Calculations on a (100)-oriented ordered Cd0.6Zn0.4Se0.2Te0.8 surface [I-4m2, No. 119] (8.8 Å film) with hybrid DFT (HSE06) yield a theoretical band gap of 2.10 eV. Calculations on a (110)-oriented Sc1 Zn3 Zr2 surface [P4/mmm, No. 123] (9.3 Å film) with vdW-DF yield a theoretical band gap of 0.00 eV.